Simulation summary

CH3 adsorbed on Al/Ni-terminated NiAl(110) precovered with 2.4 (Cp) per nm², 1.64 nm² cell
functional: rev-vdW-DF2
remark: the search may have missed a lower arrangement of the layer
q<sub>Bader</sub>(ads): -0.66 e
adsorption-induced work function shift Δφ: -0.04 eV
highest-frequency harmonic mode of the adsorbate: 2970 cm⁻¹

MoO((CH<sub>3</sub>)<sub>3</sub>CN) adsorbed on the Mo(321) surface
functional: rev-vdW-DF2
q<sub>Bader</sub>(ads): -1.46 e
adsorption-induced work function change at a coverage of one adsorbate per 1.11 nm²: -0.69 eV
highest-frequency harmonic mode of the adsorbate: 3006 cm⁻¹

AsMe3 adsorbed on hydroxylated α-Al2O3(0001), with 15.3 bridging OH per nm², not dissociated, surface concentration 0.73E14 cm-2
functional: r2SCAN+rVV10
total Bader charge summed over the adsorbate atoms, net of nuclear charge: 0.04 e
E<sub>vac</sub>(after adsorption) − E<sub>vac</sub>(before adsorption): -0.16 eV

CoH(tmeda)Cl adsorbed on Co(0001), tmeda: tetramethylethylenediamine
functional: rev-vdW-DF2
remark: some starts fell apart, so it may be short-lived
q<sub>Bader</sub>(ads): -0.22 e
adsorption-induced work function change at a coverage of one adsorbate per 1.33 nm²: -1.65 eV
highest-frequency harmonic mode of the adsorbate: 3042 cm⁻¹

Co(CO)<sub>3</sub>(NO)/(2×2)-O/Ru(0001) with a quarter monolayer of hcp-site O, not dissociated, surface concentration 0.99E14 cm-2
functional: r2SCAN+rVV10
total Bader charge summed over the adsorbate atoms, net of nuclear charge: -1.37 e
ΔWF on adsorption: 0.08 eV

NH on Rh(111) in the presence of 7.9 nm⁻² of preadsorbed NH, 1.01 nm² of surface per periodic cell
functional: rev-vdW-DF2
q<sub>Bader</sub>(ads): -0.51 e
adsorption-induced work function shift Δφ: -0.15 eV
highest-frequency harmonic mode of the adsorbate: 3298 cm⁻¹

RuCp2 adsorbed on bare AlN(10-10), not dissociated, surface concentration 1.08E14 cm-2
functional: r2SCAN+rVV10
remark: partly dissociated, with a bond stretched by over 18%
total Bader charge summed over the adsorbate atoms, net of nuclear charge: -0.50 e
E<sub>vac</sub>(after adsorption) − E<sub>vac</sub>(before adsorption): -1.16 eV

ethanethiol adsorbed on clean Ta(110), not dissociated, surface concentration 0.81E14 cm-2
functional: r2SCAN+rVV10
remark: at best metastable, as a reacted form is lower in r2SCAN+rVV10
total Bader charge summed over the adsorbate atoms, net of nuclear charge: -0.34 e
ΔWF on adsorption: -0.86 eV

SiMe3Cl adsorbed on bare amorphous InGaZnO4, not dissociated, surface concentration 0.86E14 cm-2
functional: r2SCAN+rVV10
remark: one small patch, and a learned potential made the glass; at best metastable, as a reacted form is lower in r2SCAN+rVV10
total Bader charge summed over the adsorbate atoms, net of nuclear charge: 0.10 e
E<sub>vac</sub>(after adsorption) − E<sub>vac</sub>(before adsorption): -1.11 eV

trimethyl(pyrrolidino)silane adsorbed on bare W(110), not dissociated, surface concentration 0.88E14 cm-2
functional: r2SCAN+rVV10
total Bader charge summed over the adsorbate atoms, net of nuclear charge: -0.09 e
ΔWF on adsorption: -1.59 eV

BBB adsorbed on Al-terminated γ-TiAl(110)
functional: rev-vdW-DF2
q<sub>Bader</sub>(ads): -3.74 e
adsorption-induced work function change at a coverage of one adsorbate per 1.37 nm²: 0.15 eV
highest-frequency harmonic mode of the adsorbate: 1180 cm⁻¹

Mo(NH<sub>3</sub>)F(ads) on β-Mo<sub>2</sub>N(001) (Mo/N-term.)
functional: rev-vdW-DF2
q<sub>Bader</sub>(ads): -0.14 e
adsorption-induced work function change at a coverage of one adsorbate per 1.08 nm²: -1.05 eV
highest-frequency harmonic mode of the adsorbate: 3452 cm⁻¹

atomic H adsorbed on fluorinated monoclinic ZrO2(001), with 7.5 bridging F per nm², 0.93/nm² coverage
functional: r2SCAN+rVV10
total Bader charge summed over the adsorbate atoms, net of nuclear charge: 0.62 e
E<sub>vac</sub>(after adsorption) − E<sub>vac</sub>(before adsorption): -0.44 eV
absolute Hirshfeld spin moment of the adsorbate: 0.00 μB

PH adsorbed on Si-terminated IrSi(011) (axes b < a < c)
functional: rev-vdW-DF2
q<sub>Bader</sub>(ads): -0.21 e
adsorption-induced work function change at a coverage of one adsorbate per 1.57 nm²: -0.08 eV
highest-frequency harmonic mode of the adsorbate: 2236 cm⁻¹

HfCp(NMe2)3 adsorbed on β-Si3N4(0001) with 6.0 NH2 and 6.0 NH per nm², not dissociated, surface concentration 0.67E14 cm-2
functional: r2SCAN+rVV10
total Bader charge summed over the adsorbate atoms, net of nuclear charge: 0.00 e
E<sub>vac</sub>(after adsorption) − E<sub>vac</sub>(before adsorption): -0.02 eV

N<sub>2</sub>H<sub>4</sub> on the bare Ta-terminated θ-TaN(0001) surface, not dissociated, surface concentration 1.12E14 cm-2
functional: r2SCAN+rVV10
remark: the surface is metastable, as it has a lower form; at best metastable, as a reacted form is lower in r2SCAN+rVV10
total Bader charge summed over the adsorbate atoms, net of nuclear charge: 0.00 e
ΔWF on adsorption: -1.58 eV

acetic acid adsorbed on amorphous SiO2 with 4.1 F per nm², not dissociated, surface concentration 0.69E14 cm-2
functional: r2SCAN+rVV10
remark: one small patch, and a learned potential made the glass; the surface is metastable, as it has a lower form
total Bader charge summed over the adsorbate atoms, net of nuclear charge: 0.00 e
E<sub>vac</sub>(after adsorption) − E<sub>vac</sub>(before adsorption): -0.16 eV

CF<sub>3</sub>CH<sub>2</sub>OH adsorbed on the bare (111) facet of Cu, not dissociated, surface concentration 1.14E14 cm-2
functional: r2SCAN+rVV10
total Bader charge summed over the adsorbate atoms, net of nuclear charge: -0.03 e
ΔWF on adsorption: -0.64 eV

atomic Cl adsorbed on TiN(111), with a full layer of O in the places of the next N, coverage 1.08 per nm²
functional: r2SCAN+rVV10
remark: an idealized termination; a bond of the surface opens
total Bader charge summed over the adsorbate atoms, net of nuclear charge: -0.54 e
ΔWF on adsorption: -0.05 eV
absolute Hirshfeld spin moment of the adsorbate: 0.00 μB

CH<sub>3</sub>CH<sub>2</sub>CHC on the Ni/Si-terminated NiSi(010) surface (b < a < c setting)
functional: rev-vdW-DF2
q<sub>Bader</sub>(ads): -1.35 e
adsorption-induced work function change at a coverage of one adsorbate per 1.16 nm²: -0.49 eV
highest-frequency harmonic mode of the adsorbate: 3014 cm⁻¹

CO on Si<sub>0.5</sub>Ge<sub>0.5</sub>(100)-(2×1):H, one H on every dimer atom, not dissociated, surface concentration 0.82E14 cm-2
functional: r2SCAN+rVV10
remark: one random arrangement of the alloy; at best metastable, as a reacted form is lower in r2SCAN+rVV10
total Bader charge summed over the adsorbate atoms, net of nuclear charge: -0.03 e
E<sub>vac</sub>(after adsorption) − E<sub>vac</sub>(before adsorption): 0.01 eV

atomic H adsorbed on Si-terminated C49-TiSi2(021) (axes a < c < b)
functional: rev-vdW-DF2
q<sub>Bader</sub>(ads): -0.62 e
adsorption-induced work function change at a coverage of one adsorbate per 1.36 nm²: -0.07 eV
highest-frequency harmonic mode of the adsorbate: 1723 cm⁻¹

SiCl<sub>4</sub> on Si(100)-(2×1) with each dimer atom capped by a single Cl, not dissociated, surface concentration 0.85E14 cm-2
functional: r2SCAN+rVV10
total Bader charge summed over the adsorbate atoms, net of nuclear charge: 0.00 e
E<sub>vac</sub>(after adsorption) − E<sub>vac</sub>(before adsorption): 0.03 eV

trisilylamine adsorbed on bare Cu2O(111), coverage 0.81 per nm², intact
functional: r2SCAN+rVV10
remark: partly dissociated, with a bond stretched by over 18%; the surface is metastable, as it has a lower form; at best metastable, as a reacted form is lower in r2SCAN+rVV10
total Bader charge summed over the adsorbate atoms, net of nuclear charge: 0.51 e
E<sub>vac</sub>(after adsorption) − E<sub>vac</sub>(before adsorption): -0.55 eV